First-principles data

Compound, System, Theory, Remark, Result
AlCpI adsorbed on Al/Ni-terminated NiAl(110), -, optB88-vdW//rev-vdW-DF2, "the same calculation in rev-vdW-DF2 missed its lab check; some starts fell apart, so it may be short-lived", "formation energy (against Al(s), CH4(g), HI(g) and H2(g)) 3.10 eV"
missing oxygen atom in the amorphous InGaZnO₄ network, "mean over 3 sites with 1 In + 3 Zn around the O site, Fermi level at the conduction band minimum, against ½O2", HSE06 hybrid DFT, a learned potential made the glass; not checked against measurements, formation energy (charge +2) 2.91 eV
"single hydrogen atom at an oxygen vacancy site in amorphous In-Ga-Zn oxide, cation ratio In:Ga:Zn = 4:2:3", "mean over 3 sites with 3 In around the site, Fermi level at the conduction band minimum, against ½O2 and ½H2", HSE06 hybrid DFT, a learned potential made the glass; not checked against measurements, formation energy (charge +1) 2.79 eV
(CH3)3CN adsorbed on Si-terminated tetragonal MoSi2(112) precovered with 7.3 N per nm², 1.24 nm² cell, r²SCAN+rVV10//rev-vdW-DF2, the same calculation in rev-vdW-DF2 missed its lab check on clean surfaces; the surface itself rearranges; an adsorbed state may be short-lived; the layer has a lower arrangement that the search missed; may include a further rebuilding of the surface, "formation energy (against CH4(g), NH3(g) and H2(g)) 2.60 eV; change in adsorption energy from the clean surface (positive if weaker) 0.54 eV"
BO adsorbed on Si-terminated CoSi2(111), -, RPBE//rev-vdW-DF2, the same calculation in rev-vdW-DF2 missed its lab check, "formation energy (against BH3(g), H2O(g) and H2(g)) -1.54 eV"
NbCp adsorbed on Si-terminated NbSi2(10-12), -, rev-vdW-DF2, this method missed its lab check, "formation energy (against Nb(s), CH4(g) and H2(g)) 3.27 eV"
NH₂NH on Ru(101̄5), -, RPBE//rev-vdW-DF2, the same calculation in rev-vdW-DF2 missed its lab check, formation energy (against NH3(g) and H2(g)) 0.94 eV
H atom adsorbed on Mo(110) at an O precoverage of 14.3 nm⁻², 1.12 nm² cell, RPBE//rev-vdW-DF2, "the same calculation in rev-vdW-DF2 missed its lab check on clean surfaces; the layer rearranges into a higher form than its reference, and a lower one may exist; an adsorbed atom has sunk below the surface; the search may have missed a lower arrangement of the layer", formation energy (against H2(g)) 1.52 eV; change in adsorption energy from the clean surface (positive if weaker) 2.10 eV
an O vacancy near the interface of Al2O3 on 4H-SiC(0001), "5.9 Å into the amorphous Al2O3 from interface 1, the Si face, (0001), of 4H-SiC against Al2O3, at a site bonded to 3 Al, Fermi level at the VBM of 4H-SiC, against O2 molecules", HISS, one site in one model; includes a wider rearrangement of the stack; not converged with the cell's size; not checked against measurements, formation energy (charge +1) 4.08 eV; formation energy (charge 0) 5.90 eV
SiBr2CH3 adsorbed on Si-terminated Mo3Si(110), -, RPBE//rev-vdW-DF2, the same calculation in rev-vdW-DF2 missed its lab check, "formation energy (against CH4(g), SiH4(g), HBr(g) and H2(g)) -1.63 eV"
substitutional F at the O site in a-InGaZnO with In:Ga:Zn = 1:2:1, "at an O site originally bonded to Zn at 1.93 Å, Zn at 1.94 Å, Zn at 2.01 Å, Ga at 2.02 Å, Fermi level at the conduction band minimum, against ½F2 and ½O2", r2SCAN meta-GGA, a learned potential made the glass; not checked against measurements; one site in one model; in a larger cell the conduction band may take its electrons, formation energy (charge -1) 0.38 eV
F on O's site in amorphous In2O3, "at an O site originally bonded to In at 2.04 Å, In at 2.05 Å, In at 2.10 Å, Fermi level at the conduction band minimum, against ½F2 and ½O2", HSE06 (relaxed in HSE06), a learned potential made the glass; not checked against measurements; one site in one model; may include the glass's own relaxation, formation energy (charge +1) -1.24 eV
SiH2CH3 adsorbed on Si-terminated IrSi(011) (axes b < a < c), -, RPBE//rev-vdW-DF2, the same calculation in rev-vdW-DF2 missed its lab check, "formation energy (against CH4(g), SiH4(g) and H2(g)) -0.58 eV"
Co(iPr-amd) adsorbed on Co/Si-terminated CoSi(100), "iPr-amd: N,N'-diisopropylacetamidinate", RPBE//rev-vdW-DF2, the same calculation in rev-vdW-DF2 missed its lab check, "formation energy (against Co(s), CH4(g), NH3(g) and H2(g)) 8.77 eV"
CF₂ on Ir(211), -, r²SCAN+rVV10//rev-vdW-DF2, the same calculation in rev-vdW-DF2 missed its lab check, "formation energy (against HF(g), CH4(g) and H2(g)) 1.31 eV"
Al(N(CH3)2)Cp adsorbed on Al/Sc-terminated Al3Sc(111), -, r²SCAN+rVV10//rev-vdW-DF2, the same calculation in rev-vdW-DF2 missed its lab check, "formation energy (against Al(s), CH4(g), NH3(g) and H2(g)) 6.75 eV"
atomic B adsorbed on Si-terminated C54-TiSi2(111), -, rev-vdW-DF2, this method missed its lab check; the surface itself rearranges, formation energy (against BH3(g) and H2(g)) -0.73 eV
O vacancy near the interface of SiO₂ on Si₀.₇₅Ge₀.₂₅(001) strained to Si, "4.5 Å into the amorphous SiO2 from interface 2, at a site bonded to 2 Si, Fermi level at the VBM of Si0.75Ge0.25, against O2 molecules", HISS, one site in one model; not converged with the cell's size; not checked against measurements, formation energy (charge +2) 8.19 eV
H_i near the pseudomorphic Si₀.₅Ge₀.₅/Si(001) interface, "4.1 Å into the Si from interface 1, bonded to 2 Si at charge +1, bonded to 1 Si at charge -1, Fermi level at the VBM of Si0.5Ge0.5, against H2 molecules", HSE06 hybrid DFT, one site in one model; not checked against measurements, formation energy (charge +1) 1.38 eV; formation energy (charge 0) 1.78 eV; formation energy (charge -1) 1.91 eV
Ir(CH₂CHCH₂)(CH₂CHCH)* on Al/Ir-terminated IrAl(110), -, r²SCAN+rVV10//rev-vdW-DF2, the same calculation in rev-vdW-DF2 missed its lab check, "formation energy (against Ir(s), CH4(g) and H2(g)) 5.38 eV"
CH₂C(N)NH* on Ni/Si-terminated NiSi(111), -, optB88-vdW//rev-vdW-DF2, the same calculation in rev-vdW-DF2 missed its lab check, "formation energy (against CH4(g), NH3(g) and H2(g)) 1.34 eV"
an O vacancy near the interface of Al2O3 on Si(001), "6.7 Å into the amorphous Al2O3 from interface 1, the upper (001) face of Si against Al2O3, at a site bonded to 3 Al, Fermi level at the VBM of Si, against O2 molecules", HISS, one site in one model; not checked against measurements, formation energy (charge 0) 5.94 eV
Ti(HBr)(NH)* on N/Ti-terminated TiN(100), -, RPBE//rev-vdW-DF2, the same calculation in rev-vdW-DF2 missed its lab check, "formation energy (against Ti(s), HBr(g), NH3(g) and H2(g)) 0.85 eV"
P2* on the Ni-terminated δ-Ni₂Si(100) surface (axes b < a < c), -, r²SCAN+rVV10//rev-vdW-DF2, the same calculation in rev-vdW-DF2 missed its lab check, formation energy (against PH3(g) and H2(g)) -2.21 eV
CF₃CO adsorbed on Rh(111) with an N precoverage of 4.0 nm⁻², 1.01 nm² cell, rev-vdW-DF2, this method missed its lab check on clean surfaces, "formation energy (against H2O(g), CH4(g), HF(g) and H2(g)) 3.86 eV; change in adsorption energy from the clean surface (positive if weaker) 0.23 eV"
an interstitial O2 molecule in amorphous In-Ga oxide (In:Ga = 1:1), "at a site beside a void where it rests at charge 0 as a triplet O2 molecule, with O bonded to no metal, and O bonded to In at 2.44 Å, Fermi level at the conduction band minimum, against O2 gas", HSE06 hybrid DFT, "a learned potential made the glass; not checked against measurements, and a related check on crystals missed; without dispersion; one site in one model", formation energy (charge 0) 1.32 eV; formation energy (charge -1) 0.20 eV; formation energy (charge -2) -0.30 eV
CH₃O adsorbed on Si-terminated MnP-type RhSi(011) (axes b < a < c), -, RPBE//rev-vdW-DF2, the same calculation in rev-vdW-DF2 missed its lab check, "formation energy (against CH4(g), H2O(g) and H2(g)) 0.38 eV"
a Si vacancy near the interface of HfO2/SiO2 on Si0.75Ge0.25(001) strained to Si, "1.7 Å into the Si0.75Ge0.25 from interface 1, the upper (001) face of Si0.75Ge0.25 against SiO2, at a site bonded to 1 Ge + 3 Si, Fermi level at the VBM of Si0.75Ge0.25, against Si", HISS, one site in one model; a nearby site is lower; a lower state of another sort isn't counted; includes a wider rearrangement of the stack; not converged with the cell's size; not checked against measurements, formation energy (charge -2) 5.49 eV
N on O's site in amorphous In-Ga-Zn oxide (In:Ga:Zn = 3:1:1), "at an O site originally bonded to Zn at 2.07 Å, In at 2.12 Å, In at 2.16 Å, In at 2.22 Å, Fermi level at the conduction band minimum, against ½N2 and ½O2", r2SCAN meta-GGA, "a learned potential made the glass; not checked against measurements, and a related check on crystals missed; one site in one model", formation energy (charge +1) 5.54 eV; formation energy (charge -1) 4.25 eV
nitrogen substituting for oxygen in amorphous indium gallium oxide with In:Ga = 2:1, "at an O site originally bonded to Ga at 1.83 Å, In at 2.11 Å, In at 2.19 Å, Fermi level at the conduction band minimum, against ½N2 and ½O2", r2SCAN meta-GGA, "a learned potential made the glass; not checked against measurements, and a related check on crystals missed; a single hole may be bound too weakly; one site in one model", formation energy (charge 0) 4.59 eV
F at an interstitial site in amorphous In-Ga-Zn oxide (In:Ga:Zn = 10:1:1 at. ratio), "at a site where it rests at charge -1 as a fluoride ion, with F bonded to In at 2.26 Å, In at 2.31 Å, Fermi level at the conduction band minimum, against ½F2", HSE06 (relaxed in HSE06), a learned potential made the glass; not checked against measurements; one site in one model; the glass itself moved as HSE06 relaxed it, formation energy (charge -1) -3.39 eV
interstitial O₂ in amorphous In-Zn-O (In:Zn = 1:5), "at a site beside a void where it rests at charge 0 as a triplet O2 molecule, with O bonded to In at 2.62 Å, and O bonded to Zn at 2.44 Å, Fermi level at the conduction band minimum, against O2 gas", r2SCAN meta-GGA, "a learned potential made the glass; not checked against measurements, and a related check on crystals missed; without dispersion; one site in one model; includes a lasting rearrangement of the glass", formation energy (charge -1) -0.57 eV; formation energy (charge -2) -0.87 eV